Computed values

Compound & Symmetry & Case & Theory & Volume per atom [Å³ per atom] \\
\hline
La2PdPtGa2N2 & P2_1/m & 2 + 2 superlattice & PET-OMat-S (machine-learned potential) & 17.9 \\
Nd2InTl & P4/mmm & - & PET-OMat-S (machine-learned potential) & 29.5 \\
NaLiPbGeCl6 & R3 & - & HSE06 & 28.7 \\
Ir2GaGe & Pmc2_1 & 1 + 1 superlattice & r2SCAN & 15.0 \\
InAu3Sb & Pmmn & - & r2SCAN & 21.4 \\
V6PdPt & Pm-3 & 1 + 1 superlattice & GAM & 14.0 \\
Pb2CdS3 & Immm & - & PBEsol & 23.7 \\
CoNiCu2 & Imm2 & - & PET-OMat-S (machine-learned potential) & 11.3 \\